First-principles data

[hybrid DFT (HSE06)] baddeleyite (zirconium dioxide), Ta(Zr)-La(Zr) associate, charge -1, spin 1/2, about C1 symmetry, nucleus: Zr with 7 O at 2.05 to 2.27 Å, 3.41 Å from the atom with the most spin (remark: not checked against measurements): quadrupole coupling eQVzz/h of ⁹¹Zr = -23.6 MHz, field-gradient asymmetry η = 0.15
[PBEsol on HSE06 geometries] ordered Hf₀.₅Zr₀.₅O₂ (space group Pc, #7), Sr(Hf)-Si(Hf) associate, polar orthorhombic phase, Hf and Zr in alternate (001) planes, charge -1, spin 1/2, about C1 symmetry, nucleus: Zr with 7 O at 2.05 to 2.27 Å, 2.27 Å from the atom with the most spin (remark: this charge is never the stable one): quadrupole coupling eQVzz/h of ⁹¹Zr = -44.3 MHz, net spin on the atom (in its Voronoi cell) = -0.008 electrons